First-principles data

formula	space group	case	functional	In p-projected share of the lowest unoccupied states of the isolated monolayer [%]	Pb s contribution to the monolayer conduction band minimum [%]	Pb p-projected share of the lowest unoccupied states of the isolated monolayer [%]	Te s contribution to the monolayer conduction band minimum [%]	Te p-projected share of the lowest unoccupied states of the isolated monolayer [%]
Pb2InTe2I	Cmcm	orbitals: I In Pb Te	r2SCAN+rVV10	11	0.00	70	6	2